{"formula": "C10H4Ba2O9", "sg": "C2/c", "xc": "r2SCAN + spin-orbit coupling", "magnitude of the valence-band spin splitting [meV]": 0.00, "valence-band linear Rashba/Dresselhaus spin-splitting coefficient [eV Å]": 0.00, "spin splitting Δ_CB [meV]": 0.00, "CB spin-splitting coefficient α [eV Å]": 0.00}
{"formula": "Y3Au2Sn4", "sg": "C2/m", "xc": "DFT (r2SCAN)", "average QTAIM atomic volume of Y [Å3]": 17.3, "average QTAIM atomic volume of Au [Å3]": 29.2, "average QTAIM atomic volume of Sn [Å3]": 29.6}